{"formula": "outward diffusion of fluorine at the Mo/Si-terminated tetragonal MoSi₂(110) surface", "case": "F coverage 1.9 nm⁻², outward, lowest-energy site at 2.15–4.3 Å depth → lowest-energy surface site", "xc": "RPBE on rescaled rev-vdW-DF2 geometries", "remark": "not checked against measurements; metastable, as a structure with a displaced host atom lies over 1 eV lower; the saddle leads to a state with a displaced host atom; not the effective barrier, as the route passes a lower minimum that would trap the atom", "transition-state energy relative to the initial state, excluding zero-point energy [eV]": 0.02}
{"formula": "near-surface diffusion of H deeper into Ni/Si-terminated NiSi(111)", "case": "cell axes with b < a < c, weakest-bound atom of 10.4 H/nm² adsorbed (8 per cell), the other adatoms kept on the surface, from the most stable site within the top 2.15 Å to the most stable site 2.15–4.3 Å below the surface", "xc": "r2SCAN+rVV10 on rescaled rev-vdW-DF2 geometries", "remark": "not checked against measurements; not the effective barrier, as the route passes a lower minimum that would trap the atom", "transition-state energy relative to the initial state, excluding zero-point energy [eV]": 0.86}
{"formula": "Cl out-diffusion at the Al/Sc-terminated Al₃Sc(111) surface", "case": "Cl coverage 1.1 nm⁻², outward, lowest-energy site at 2.15–4.3 Å depth → lowest-energy surface site", "xc": "rev-vdW-DF2", "remark": "not checked against measurements; a host atom moved far off its site; the saddle leads to a state with a displaced host atom; not the effective barrier, as the route passes a lower minimum that would trap the atom", "transition-state energy relative to the initial state, excluding zero-point energy [eV]": 0.13}
{"formula": "out-diffusion of N at the C54-TiSi₂(131) surface terminated by both Si and Ti", "case": "axes a < b < c, 1.4 N atoms/nm², from its most stable site 2.15 to 4.3 Å deep to that up to 2.15 Å deep", "xc": "RPBE on rescaled rev-vdW-DF2 geometries", "remark": "not checked against measurements; not the effective barrier, as the route passes a lower minimum that would trap the atom", "transition-state energy relative to the initial state, excluding zero-point energy [eV]": 0.68}